First-principles data

r²SCAN+rVV10 predicts that hexagonal Ti4Au3TlC2 in P-6m2 has a formation energy per atom of -0.6 eV/atom.
r²SCAN predicts that triclinic PbCu7Mn4AlGe3Se16 in P1 has a formation energy per atom of -0.5 eV/atom.
r²SCAN predicts that tetragonal Ni5GeTe2 in I4/mmm has a formation energy per atom of -0.1 eV/atom.
r²SCAN+rVV10 predicts that Sr3Zn2As2Se2 in R-3m has a formation energy per atom of -1.5 eV/atom.